First-principles data

- Cs3CoI5 (Pnma, no. 62): r2SCAN+U+rVV10 mean atoms-in-molecules (AIM) basin volume for Cs 40.4 Å3, mean atoms-in-molecules (AIM) basin volume for Co 14.9 Å3, mean atoms-in-molecules (AIM) basin volume for I 54.8 Å3
- Cs2Cu2HgCl6 (C2/m, no. 12): r2SCAN+rVV10 mean atoms-in-molecules (AIM) basin volume for Cs 37.7 Å3, mean atoms-in-molecules (AIM) basin volume for Cu 14.4 Å3, mean atoms-in-molecules (AIM) basin volume for Hg 20.2 Å3, mean atoms-in-molecules (AIM) basin volume for Cl 29.9 Å3
- ZnCm6Si2S14 (P3, no. 143): DFT-r2SCAN mean atoms-in-molecules (AIM) basin volume for Zn 11.1 Å3, mean Bader volume per curium atom 19.2 Å3, mean atoms-in-molecules (AIM) basin volume for Si 5.3 Å3, mean atoms-in-molecules (AIM) basin volume for S 25.9 Å3
- V3Ir5 (Cmmm, no. 65): DFT-r2SCAN mean atoms-in-molecules (AIM) basin volume for V 8.9 Å3, mean atoms-in-molecules (AIM) basin volume for Ir 16.8 Å3
- C12H10CoN2O6 (C2/c): r2SCAN+rVV10 mean atoms-in-molecules (AIM) basin volume for N 12.2 Å3, mean atoms-in-molecules (AIM) basin volume for H 4.2 Å3, mean atoms-in-molecules (AIM) basin volume for Co 9.2 Å3, mean atoms-in-molecules (AIM) basin volume for C 8.5 Å3, mean atoms-in-molecules (AIM) basin volume for O 16.2 Å3
- Sb16S3 (R-3m, no. 166): r2SCAN+rVV10 mean atoms-in-molecules (AIM) basin volume for Sb 29.5 Å3, mean atoms-in-molecules (AIM) basin volume for S 25.7 Å3
- CaCoGa3 (C2/m, no. 12): DFT-r2SCAN mean atoms-in-molecules (AIM) basin volume for Ca 14.1 Å3, mean atoms-in-molecules (AIM) basin volume for Co 15.3 Å3, mean atoms-in-molecules (AIM) basin volume for Ga 19.5 Å3
- Ag2Au3Sn2 (P-1, no. 2): DFT-r2SCAN mean atoms-in-molecules (AIM) basin volume for Ag 18.7 Å3, mean atoms-in-molecules (AIM) basin volume for Au 21.1 Å3, mean atoms-in-molecules (AIM) basin volume for Sn 19.9 Å3
- Al4Sb3As (P-43m): r2SCAN+rVV10 mean atoms-in-molecules (AIM) basin volume for Al 9.4 Å3, mean atoms-in-molecules (AIM) basin volume for Sb 47.2 Å3, mean atoms-in-molecules (AIM) basin volume for As 40.8 Å3
- CaNiCu11 (C2/m, no. 12): DFT-r2SCAN mean atoms-in-molecules (AIM) basin volume for Ca 12.5 Å3, mean atoms-in-molecules (AIM) basin volume for Ni 12.5 Å3, mean atoms-in-molecules (AIM) basin volume for Cu 12.9 Å3
- FrKAu2 (Amm2, no. 38): DFT-r2SCAN mean atoms-in-molecules (AIM) basin volume for Fr 44.6 Å3, mean atoms-in-molecules (AIM) basin volume for K 24.5 Å3, mean atoms-in-molecules (AIM) basin volume for Au 40.6 Å3
- ordered LiHf0.5Zr0.5IrGe (P-4m2, no. 115): DFT-r2SCAN mean atoms-in-molecules (AIM) basin volume for Li 3.1 Å3, mean atoms-in-molecules (AIM) basin volume for Hf 14.0 Å3, mean atoms-in-molecules (AIM) basin volume for Zr 14.0 Å3, mean atoms-in-molecules (AIM) basin volume for Ir 24.8 Å3, mean atoms-in-molecules (AIM) basin volume for Ge 18.7 Å3